DFT results

Calculations on monoclinic Al4SrO7 (C2/c, #15) (uniaxially strained by -2.4% along [100]) with rigid-ion Morse (force field) yield a strain energy per atom of 2.604 meV/atom and a uniaxial stress (tension positive) of -2.832 GPa.
With GFN1-xTB (tight binding), we obtain for monoclinic ordered Ge0.25Si0.75 (C2, #5) ((001) biaxial strain, ε = -1.5%) a strain energy per atom of 4.335 meV/atom and an avg. in-plane stress (+ = tension) of -1.971 GPa.
Calculations on orthorhombic CoRu7 (Amm2, #38) (uniaxially strained by -0.5% along [001]) with PET-OMat-S (machine-learned potential) yield a strain energy per atom of 0.407 meV/atom and a uniaxial stress (tension positive) of -2.042 GPa.
Calculations on monoclinic Zn2CdMgO4 (Cm, #8) (uniaxially strained by +1.5% along [010]) with GGA-PBEsol yield a strain energy per atom of 0.812 meV/atom and a uniaxial stress (tension positive) of 1.409 GPa.
With DFT-LDA, we obtain for orthorhombic AlGa2As2Sb (Imm2, #44) (uniaxially strained by -0.75% along [100]) a strain energy per atom of 0.480 meV/atom and a uniaxial stress (tension positive) of -0.803 GPa.
With MACE-MPA-0 (machine-learned potential), we obtain for orthorhombic ordered Hf0.25Zr0.75O2 (C222, #21) ((100) biaxial strain, ε = +3%) a strain energy per atom of 14.04 meV/atom and an avg. in-plane stress (+ = tension) of 5.020 GPa.
Calculations on MoSeS (P-3m1) (-0.5% uniaxial strain along [11-20]) with r2SCAN+D3(BJ) yield a strain energy per atom of 0.340 meV/atom and a uniaxial stress (tension positive) of -1.000 GPa.
With PET-OMat-S (machine-learned potential), we obtain for orthorhombic TiGeSi (Fdd2, #43) ((001) biaxial strain, ε = +1.6%) a strain energy per atom of 7.991 meV/atom and an avg. in-plane stress (+ = tension) of 5.079 GPa.
With PET-MAD-S 1.6 (machine-learned potential), we obtain for orthorhombic ordered Zr0.5Ti0.5Si (Pmn2_1, #31) (uniaxially strained by -3% along [001]) a strain energy per atom of 12.36 meV/atom and a uniaxial stress (tension positive) of -8.191 GPa.
Calculations on a sheet of WS2 (biaxially strained in plane by +2%) with WC yield a strain energy per atom of 11.91 meV/atom and a mean in-plane 2D stress (positive = tensile) of 3.420 N/m.
With GGA-PBEsol, we obtain for Sn3Si5 (P-43m) (-1.2% uniaxial strain along [111]) a strain energy per atom of 1.403 meV/atom and a uniaxial stress (tension positive) of -1.491 GPa.
Calculations on monoclinic ordered Ge0.4375Si0.5625 (Pm, #6) ((010) biaxial strain, ε = +1.2%) with Tersoff (force field) yield a strain energy per atom of 3.585 meV/atom and an avg. in-plane stress (+ = tension) of 2.215 GPa.